Computed values

hybrid DFT (HSE06) predicts that an Au-for-Ru substitution in La$_3$Ru (Pnma) (1 in 8) has a near-Fermi-level density of states (DOS, window half-width ≈ 0.4 eV) of 0.900 states/eV per atom.